{"compound": "indium gallium oxide (amorphous, 1 In per 1 Ga)", "system": "O atom (bonded to 1 In and 2 Ga; 3.92 Å from the defect) at an O vacancy (charge +2; the missing O was bonded to 1 In and 2 Ga; nearest metals Ga at 1.7 Å, Ga at 1.8 Å, In at 2.1 Å, Ga at 2.9 Å and Ga at 3.2 Å)", "method": "r2SCAN", "remark": "not checked against measurements; a learned potential made the glass; includes a lasting rearrangement of the glass; without the cell's charged background, about 0.2 eV higher per unit of positive charge; with the core hole its sign may differ", "initial-state oxygen 1s core-electron binding energy minus its mean value in the film without defects [eV]": 0.42, "initial-state O 1s core-level binding energy shift relative to the same atom in the defect-free structure [eV]": 0.54}
{"compound": "amorphous In-Ga oxide (In:Ga = 1:5)", "system": "O atom (bonded to 1 In and 2 Ga; 3.17 Å from the defect) at an O vacancy holding two H (charge 0; as two H on metals; the missing O was bonded to 1 In and 2 Ga; nearest metals Ga at 2.0 Å, In at 2.0 Å, Ga at 2.4 Å, Ga at 3.0 Å and Ga at 3.2 Å)", "method": "r2SCAN", "remark": "not checked against measurements; a learned potential made the glass; with the core hole its sign may differ", "initial-state oxygen 1s core-electron binding energy minus its mean value in the film without defects [eV]": 0.08, "initial-state O 1s core-level binding energy shift relative to the same atom in the defect-free structure [eV]": 0.26}
{"compound": "amorphous Ga-Zn oxide (Ga:Zn = 5:1)", "system": "O atom (bonded to 3 Ga; 3.75 Å from the defect) at an O vacancy (charge +2; the missing O was bonded to 4 Ga; nearest metals Ga at 2.0 Å, Ga at 2.1 Å, Ga at 2.3 Å, Ga at 2.4 Å and Ga at 3.6 Å)", "method": "r2SCAN", "remark": "not checked against measurements; a learned potential made the glass; without the cell's charged background, about 0.2 eV higher per unit of positive charge; with the core hole its sign may differ", "initial-state oxygen 1s core-electron binding energy minus its mean value in the film without defects [eV]": -0.69, "initial-state O 1s core-level binding energy shift relative to the same atom in the defect-free structure [eV]": -0.43}
{"compound": "amorphous In-Ga-Zn oxide (In:Ga:Zn = 2:1:2)", "system": "O atom (bonded to 1 Ga and 3 Zn; 3.40 Å from the defect) at an O vacancy holding one H (charge -1; as H on metal; the missing O was bonded to 2 In and 2 Zn; nearest metals In at 2.0 Å, Zn at 2.0 Å, In at 2.1 Å, Zn at 2.3 Å and Ga at 3.4 Å)", "method": "r2SCAN", "remark": "not checked against measurements; a learned potential made the glass; it may ionize in a larger cell; metals trap two of the electrons, and in HSE06 such forms are almost never as stable as charge +1; without the cell's charged background, about 0.2 eV higher per unit of positive charge; with the core hole its sign may differ", "initial-state oxygen 1s core-electron binding energy minus its mean value in the film without defects [eV]": -0.16, "initial-state O 1s core-level binding energy shift relative to the same atom in the defect-free structure [eV]": -0.01}
{"compound": "amorphous In-Ga-Zn oxide (In:Ga:Zn = 4:1:1)", "system": "O atom (bonded to 4 In; 3.30 Å from the defect) at an O vacancy (charge +2; the missing O was bonded to 3 In and 2 Zn; nearest metals In at 2.3 Å, Zn at 2.5 Å, In at 2.5 Å, Zn at 2.5 Å and In at 2.6 Å)", "method": "r2SCAN", "remark": "not checked against measurements; a learned potential made the glass; includes a lasting rearrangement of the glass; without the cell's charged background, about 0.2 eV higher per unit of positive charge; with the core hole its sign may differ", "initial-state oxygen 1s core-electron binding energy minus its mean value in the film without defects [eV]": -0.25, "initial-state O 1s core-level binding energy shift relative to the same atom in the defect-free structure [eV]": -0.08}
{"compound": "amorphous In-Ga oxide (In:Ga = 3:1)", "system": "O atom (bonded to 2 In and 1 Ga; 3.39 Å from the defect) at interstitial H (charge -1; as H on metal; nearest metals Ga at 1.6 Å, Ga at 2.9 Å, In at 2.9 Å, In at 3.0 Å and Ga at 3.2 Å)", "method": "r2SCAN", "remark": "not checked against measurements; a learned potential made the glass; usually not the lowest form at this charge; without the cell's charged background, about 0.2 eV higher per unit of positive charge; with the core hole its sign may differ", "initial-state oxygen 1s core-electron binding energy minus its mean value in the film without defects [eV]": -0.53, "initial-state O 1s core-level binding energy shift relative to the same atom in the defect-free structure [eV]": 0.03}
{"compound": "gallium zinc oxide (amorphous, 2 Ga per 1 Zn)", "system": "O atom (bonded to 3 Ga; 3.63 Å from the defect) at interstitial H (charge +1; as a hydroxyl; nearest metals Ga at 2.4 Å, Ga at 2.5 Å, Zn at 2.5 Å, Ga at 2.6 Å and Ga at 3.4 Å)", "method": "r2SCAN", "remark": "not checked against measurements; a learned potential made the glass; includes a lasting rearrangement of the glass; without the cell's charged background, about 0.2 eV higher per unit of positive charge; with the core hole its sign may differ", "initial-state oxygen 1s core-electron binding energy minus its mean value in the film without defects [eV]": 0.54, "initial-state O 1s core-level binding energy shift relative to the same atom in the defect-free structure [eV]": 0.00}
{"compound": "amorphous Ga2O3", "system": "O atom (bonded to 3 Ga; 2.59 Å from the defect) at interstitial H (charge -1; as H on metal; nearest metals Ga at 1.5 Å, Ga at 2.4 Å, Ga at 3.1 Å, Ga at 3.2 Å and Ga at 3.3 Å)", "method": "r2SCAN", "remark": "not checked against measurements; a learned potential made the glass; usually not the lowest form at this charge; without the cell's charged background, about 0.2 eV higher per unit of positive charge; with the core hole its sign may differ", "initial-state oxygen 1s core-electron binding energy minus its mean value in the film without defects [eV]": -0.45, "initial-state O 1s core-level binding energy shift relative to the same atom in the defect-free structure [eV]": -0.62}
{"compound": "a-In–Ga–Zn–O with cation ratio In:Ga:Zn = 3:2:1", "system": "O atom (bonded to 2 In and 1 Ga; to 2 In and 2 Ga without the defect; 3.08 Å from the defect) at an O vacancy holding one H (charge -1; as H on metal; the missing O was bonded to 1 In, 2 Ga and 1 Zn; nearest metals Ga at 1.8 Å, In at 1.9 Å, Ga at 2.3 Å, Zn at 2.3 Å and Ga at 3.5 Å)", "method": "r2SCAN", "remark": "not checked against measurements; a learned potential made the glass; metals trap two of the electrons, and in HSE06 such forms are almost never as stable as charge +1; without the cell's charged background, about 0.2 eV higher per unit of positive charge; with the core hole its sign may differ", "initial-state oxygen 1s core-electron binding energy minus its mean value in the film without defects [eV]": -0.22, "initial-state O 1s core-level binding energy shift relative to the same atom in the defect-free structure [eV]": -0.02}
{"compound": "gallium zinc oxide (amorphous, 1 Ga per 2 Zn)", "system": "O atom (bonded to 1 Ga and 3 Zn; 3.84 Å from the defect) at interstitial H (charge -1; as a hydroxyl; nearest metals Zn at 2.4 Å, Zn at 2.5 Å, Ga at 2.6 Å, Zn at 2.7 Å and Ga at 3.2 Å)", "method": "r2SCAN", "remark": "not checked against measurements; a learned potential made the glass; the structure isn't a minimum in HSE06; metals trap two of the electrons, and in HSE06 such forms are almost never as stable as charge +1; includes a lasting rearrangement of the glass; without the cell's charged background, about 0.2 eV higher per unit of positive charge; with the core hole its sign may differ", "initial-state oxygen 1s core-electron binding energy minus its mean value in the film without defects [eV]": 0.40, "initial-state O 1s core-level binding energy shift relative to the same atom in the defect-free structure [eV]": 0.12}
{"compound": "amorphous In-Ga-Zn oxide (In:Ga:Zn = 5:1:3)", "system": "O atom (bonded to 3 In and 1 Zn; 3.19 Å from the defect) at an O vacancy with one H 3.7 Å away (charge +1; as H on metal; the missing O was bonded to 3 In and 1 Zn; the metals nearest to the vacant site are Zn at 1.6 Å, In at 2.1 Å, In at 2.6 Å, Zn at 3.0 Å and In at 3.0 Å)", "method": "r2SCAN", "remark": "not checked against measurements; a learned potential made the glass; without the cell's charged background, about 0.2 eV higher per unit of positive charge; with the core hole its sign may differ", "initial-state oxygen 1s core-electron binding energy minus its mean value in the film without defects [eV]": 0.33, "initial-state O 1s core-level binding energy shift relative to the same atom in the defect-free structure [eV]": -0.01}
{"compound": "indium zinc oxide (amorphous, 1 In per 1 Zn)", "system": "O atom (bonded to 2 In and 2 Zn; 3.89 Å from the defect) at interstitial H (charge -1; as a hydroxyl; nearest metals In at 2.5 Å, In at 2.7 Å, In at 2.8 Å, In at 2.8 Å and In at 3.1 Å)", "method": "r2SCAN", "remark": "not checked against measurements; a learned potential made the glass; it may ionize in a larger cell; metals trap two of the electrons, and in HSE06 such forms are almost never as stable as charge +1; without the cell's charged background, about 0.2 eV higher per unit of positive charge; with the core hole its sign may differ", "initial-state oxygen 1s core-electron binding energy minus its mean value in the film without defects [eV]": 0.03, "initial-state O 1s core-level binding energy shift relative to the same atom in the defect-free structure [eV]": 0.08}
{"compound": "amorphous In-Ga-Zn oxide (In:Ga:Zn = 1:1:2)", "system": "O atom (bonded to 1 In, 1 Ga and 2 Zn; 3.01 Å from the defect) at an O vacancy with one H 4.8 Å away (charge -1; as H on metal; the missing O was bonded to 1 In and 2 Zn; the metals nearest to the vacant site are In at 1.4 Å, Zn at 2.0 Å, Zn at 2.5 Å, Zn at 3.1 Å and Zn at 3.3 Å)", "method": "r2SCAN", "remark": "not checked against measurements; a learned potential made the glass; metals trap two of the electrons, and in HSE06 such forms are almost never as stable as charge +1; without the cell's charged background, about 0.2 eV higher per unit of positive charge; with the core hole its sign may differ", "initial-state oxygen 1s core-electron binding energy minus its mean value in the film without defects [eV]": 0.46, "initial-state O 1s core-level binding energy shift relative to the same atom in the defect-free structure [eV]": 0.21}
{"compound": "amorphous In-Ga oxide (In:Ga = 2:1)", "system": "O atom (bonded to 2 In and 1 Ga; 2.42 Å from the defect) at interstitial H (charge -1; as a hydroxyl; nearest metals In at 2.6 Å, In at 2.6 Å, In at 2.8 Å, In at 2.9 Å and In at 3.3 Å)", "method": "r2SCAN", "remark": "not checked against measurements; a learned potential made the glass; metals trap two of the electrons, and in HSE06 such forms are almost never as stable as charge +1; without the cell's charged background, about 0.2 eV higher per unit of positive charge; with the core hole its sign may differ", "initial-state oxygen 1s core-electron binding energy minus its mean value in the film without defects [eV]": -0.62, "initial-state O 1s core-level binding energy shift relative to the same atom in the defect-free structure [eV]": 0.09}
{"compound": "a-In–Ga–Zn–O with cation ratio In:Ga:Zn = 2:3:1", "system": "O atom (bonded to 3 Ga; 3.82 Å from the defect) at interstitial H (charge +1; as a hydroxyl; nearest metals Ga at 2.3 Å, Ga at 2.6 Å, In at 2.6 Å, In at 3.0 Å and Ga at 3.0 Å)", "method": "r2SCAN", "remark": "not checked against measurements; a learned potential made the glass; without the cell's charged background, about 0.2 eV higher per unit of positive charge; with the core hole its sign may differ", "initial-state oxygen 1s core-electron binding energy minus its mean value in the film without defects [eV]": 0.33, "initial-state O 1s core-level binding energy shift relative to the same atom in the defect-free structure [eV]": 0.03}
{"compound": "amorphous In-Ga-Zn oxide (In:Ga:Zn = 2:1:1)", "system": "O atom (bonded to 2 Ga and 2 Zn; 2.82 Å from the defect) at an O vacancy with one H 3.1 Å away (charge -1; as H on metal; the missing O was bonded to 1 Ga and 2 Zn; the metals nearest to the vacant site are Zn at 1.6 Å, Ga at 1.6 Å, Zn at 2.2 Å, Zn at 2.6 Å and In at 3.3 Å)", "method": "r2SCAN", "remark": "not checked against measurements; a learned potential made the glass; the structure isn't a minimum in HSE06; it may ionize in a larger cell; metals trap two of the electrons, and in HSE06 such forms are almost never as stable as charge +1; without the cell's charged background, about 0.2 eV higher per unit of positive charge; with the core hole its sign may differ", "initial-state oxygen 1s core-electron binding energy minus its mean value in the film without defects [eV]": 0.92, "initial-state O 1s core-level binding energy shift relative to the same atom in the defect-free structure [eV]": -0.04}